DFT results

formula; case; method; result
2nd TS for Si-O cleavage with HF2⁻(aq) as the etching species and the SiF3-OSiH3 cluster standing in for SiO2; "2 further explicit waters, etchant at 1 mol/L, associative path; at this point: Si-F forms and H transfer"; ωB97M-V/SMD//B3LYP-D4; "WBI of the Si–O bond to the leaving group 0.64; IAO net charge q(Si) of the central atom 2.00 e; IAO atomic charge on the departing O atom -1.04 e; Si-F Wiberg bond order (forming bond) 0.19"
second transition state in the aqueous cleavage of the Si-O bond of Si(OH)3-OH by water; "1 further explicit water, in pure water, associative path; at this point: Si-O breaks and 2 H transfers"; ωB97M-V/SMD//B3LYP-D4; "WBI of the Si–O bond to the leaving group 0.53; IAO net charge q(Si) of the central atom 1.88 e; IAO atomic charge on the departing O atom -0.90 e"
second transition state in the aqueous cleavage of the Si-O bond of Si(C(CH3)3)(OH)2-OSiH3 (a cluster model of a low-k film or a silane's monolayer) by HF2⁻; "3 further explicit waters, etchant at 1 mol/L, associative path; at this point: Si-O breaks and H transfer"; ωB97M-V/SMD//B3LYP-D4; "WBI of the Si–O bond to the leaving group 0.40; IAO net charge q(Si) of the central atom 1.79 e; IAO atomic charge on the departing O atom -0.92 e"
first transition state in the aqueous cleavage of the Si-O bond of SiF3-OZr(OH)3 (a cluster model of a silicate of Zr) by HF; "3 further explicit waters, etchant at 1 mol/L, associative path; at this point: Si-F forms"; ωB97M-V/SMD//B3LYP-D4; "WBI of the Si–O bond to the leaving group 0.86; IAO net charge q(Si) of the central atom 2.06 e; IAO atomic charge on the departing O atom -0.95 e; Si-F Wiberg bond order (forming bond) 0.15"
the second transition state in the aqueous cleavage of the Si-O bond of SiF-O at a corner of the prism Si6O9, on the edge between its two triangles, whose other corners bear H (a cluster model of SiO2) by water; "3 further explicit waters, in pure water, associative path; at this point: H transfer"; ωB97M-V/SMD//B3LYP-D4; "WBI of the Si–O bond to the leaving group 0.65; IAO net charge q(Si) of the central atom 1.94 e; IAO atomic charge on the departing O atom -1.01 e"
fourth intermediate in the aqueous cleavage of the Si-O bond of SiF3-OZr(OH)3 (a cluster model of a silicate of Zr) by water; "3 further explicit waters, in pure water, associative path; at this point: adduct"; ωB97M-V/SMD//B3LYP-D4; "WBI of the Si–O bond to the leaving group 0.43; IAO net charge q(Si) of the central atom 1.94 e; IAO atomic charge on the departing O atom -0.82 e"
second transition state in the aqueous cleavage of the Si-O bond of Si(OH)3-OGe(OH)3 (a cluster model of SiGe's oxide) by H3PO4 with H3O⁺; "3 further explicit waters, etchant at 1 mol/L, its parts already together, associative path; at this point: H transfer"; ωB97M-V/SMD//B3LYP-D4; "WBI of the Si–O bond to the leaving group 0.45; IAO net charge q(Si) of the central atom 1.88 e; IAO atomic charge on the departing O atom -0.88 e"
the third transition state in the aqueous cleavage of the Si-O bond of Si(OH)2F-OSiH3 (a cluster model of SiO2) by HF2⁻; "4 further explicit waters, etchant at 1 mol/L, associative path; at this point: Si-O breaks"; ωB97M-V/SMD//B3LYP-D4; "WBI of the Si–O bond to the leaving group 0.24; IAO net charge q(Si) of the central atom 1.98 e; IAO atomic charge on the departing O atom -0.88 e"
the intermediate in the aqueous cleavage of the Si-O bond of Si(CH3)(OH)2-OSi(OH)3 (a cluster model of a low-k organosilicate) by water (helped by NH3); "3 further explicit waters, etchant at 1 mol/L, associative path; at this point: adduct"; ωB97M-V/SMD//B3LYP-D4; "WBI of the Si–O bond to the leaving group 0.65; IAO net charge q(Si) of the central atom 1.77 e; IAO atomic charge on the departing O atom -1.02 e"
wet-etch intermediate for aqueous cleavage of the Si-O bond in Si(CH3)(OH)2-OSiH3, a cluster model of carbon-doped oxide low-k, by HF2⁻; "2 further explicit waters, etchant at 1 mol/L, associative path; at this point: adduct"; ωB97M-V/SMD//B3LYP-D4; "WBI of the Si–O bond to the leaving group 0.67; IAO net charge q(Si) of the central atom 1.81 e; IAO atomic charge on the departing O atom -1.02 e; Wiberg bond index (WBI) for the new Si-F bond 0.43"
first transition state for Si–O bond cleavage in Si(OH)2F-OSiH3 (SiO2 cluster model) by H3PO4 in water; "2 further explicit waters, etchant at 1 mol/L, associative path; at this point: Si-O forms"; ωB97M-V/SMD//B3LYP-D4; "WBI of the Si–O bond to the leaving group 0.74; IAO net charge q(Si) of the central atom 1.98 e; IAO atomic charge on the departing O atom -1.01 e; Si-O Wiberg bond order (forming bond) 0.19"
second transition state in the aqueous cleavage of the Si-O bond of Si(OH)3-OHf(OH)3 (a cluster model of a silicate of Hf) by H3PO4; "3 further explicit waters, etchant at 1 mol/L, associative path; at this point: H transfer"; ωB97M-V/SMD//B3LYP-D4; "WBI of the Si–O bond to the leaving group 0.70; IAO net charge q(Si) of the central atom 1.87 e; IAO atomic charge on the departing O atom -0.93 e"
first transition state for Si–O bond cleavage in Si(OSiH3)(OH)2-OSiH3 (SiO2 cluster model) by H3PO4 in water; "4 further explicit waters, etchant at 1 mol/L, associative path; at this point: Si-O forms"; ωB97M-V/SMD//B3LYP-D4; "WBI of the Si–O bond to the leaving group 0.67; IAO net charge q(Si) of the central atom 1.88 e; IAO atomic charge on the departing O atom -1.00 e; Si-O Wiberg bond order (forming bond) 0.26"
fourth transition state in the aqueous cleavage of the Si-O bond of Si(NH2)(OH)2-OSiH3 (a cluster model of silicon oxynitride) by H3PO4 with H3O⁺; "3 further explicit waters, etchant at 1 mol/L, its parts already together, associative path; at this point: Si-O breaks and H transfer"; ωB97M-V/SMD//B3LYP-D4; "WBI of the Si–O bond to the leaving group 0.69; IAO net charge q(Si) of the central atom 1.86 e; IAO atomic charge on the departing O atom -1.02 e"
the second transition state in the aqueous cleavage of the Si-O bond of Si(OSiH3)(OH)2-OSiH3 (a cluster model of SiO2) by acid hydrolysis with H3O⁺; "1 further explicit water, etchant at 1 mol/L, associative path; at this point: Si-O breaks and H transfer"; ωB97M-V/SMD//B3LYP-D4; "WBI of the Si–O bond to the leaving group 0.21; IAO net charge q(Si) of the central atom 1.93 e; IAO atomic charge on the departing O atom -0.84 e"
the second intermediate in the aqueous cleavage of the Si-O bond of SiF3-OSi(OH)3 (a cluster model of SiO2) by HF2⁻; "no further explicit waters, etchant at 1 mol/L, associative path; at this point: adduct"; ωB97M-V/SMD//B3LYP-D4; "WBI of the Si–O bond to the leaving group 0.28; IAO net charge q(Si) of the central atom 2.03 e; IAO atomic charge on the departing O atom -0.83 e"